Computed values

Formula	Symmetry	Case	Functional	Remark	Result
Cd8STe7	Amm2	-	HSE06	-	calculated widest gap near the Fermi level 1.385 eV; calculated gap between filled and empty levels 1.385 eV
YRu3AlSn	P-6m2	-	r2SCAN	-	lattice constant a 5.582 Å; lattice constant c 4.034 Å
monoclinic GaMgCa₆	#12	substitutional lithium impurity at the gallium site (Li(Ga)), 1 in every 4 substituted	HSE06	-	density of states within about 0.4 eV of the Fermi level 0.703 states/eV per atom
monoclinic HfCs₂Cl₄Br₂	#12	-	PBEsol	doubtful	mean electron mass 1.87 m_e
monoclinic Cd₅MgTe₆	#3	substitutional zinc impurity at the cadmium site (Zn(Cd)) (site 3 of 3), 1 in every 10 substituted	r2SCAN	-	substitution energy 0.1 eV
CuGd	-	film with its surfaces parallel to the (110) planes, roughly 12 Å in thickness, outermost Cu sites occupied by Mg	HSE06	-	net moment 3.8 μB/atom
Y2IrSi	Amm2	(010) surface, 4.1 Å film	HSE06	-	work function 2.9 eV
monoclinic GaCoZr₂	#11	(010) surface, 3.7 Å thick layer	LDA	-	work function 3.8 eV
RhNiCu6	P4/mmm	neutral Cu vacancy (next to 8 Cu and 4 Ni), 32-atom cell	GAM	-	density of states within about 0.4 eV of the Fermi level 0.797 states/eV per atom
monoclinic Pb₇S₄Se₃	#12	substitutional phosphorus impurity at the selenium site (P(Se)) (site 2 of 2), 1 in every 9 substituted	r2SCAN	-	substitution energy 2.0 eV
InGa2N2As	Imm2	(100) surface, 6.9 Å film	HSE06	doubtful	calculated smallest direct gap 0.298 eV
triclinic In₄P₃Sb	#1	substitutional lead impurity at the indium site (Pb(In)) (site 1 of 8), 1 in every 16 substituted	HSE06	-	calculated gap between filled and empty levels 0.000 eV